DFT results

Zn2InAsTe2 (space group Imm2, orthorhombic); r2SCAN+rVV10; enthalpy of formation -0.46 eV per atom
Si3C2 (space group Pnna, orthorhombic); r2SCAN; enthalpy of formation -0.08 eV per atom